With DFT (r2SCAN), we obtain for Ag3RuSc4 [P4/mmm] an elastic constant C11 of 158 GPa, an elastic constant C12 of 70.3 GPa, an elastic constant C13 of 81.7 GPa, an elastic constant C33 of 121 GPa, an elastic constant C44 of 44.8 GPa and an elastic constant C66 of 40.1 GPa.
Calculations on Fe4Pt [I4/m] with DFT (r2SCAN) yield an average Fe Bader charge of 0.26 e and an average Pt Bader charge of -1.05 e.
With r²SCAN+rVV10, we obtain for Al2Se2SrTe2 [Cccm] an Al–Se nearest-neighbor distance of 2.40 Å, an Al–Te nearest-neighbor distance of 2.60 Å and a Sr–Te nearest-neighbor distance of 3.36 Å.
Calculations on AsBa4Br2Se [P2/m] with r²SCAN+rVV10 yield a Ba–As nearest-neighbor distance of 3.19 Å, a Ba–Se nearest-neighbor distance of 3.25 Å and a Ba–Br nearest-neighbor distance of 3.39 Å.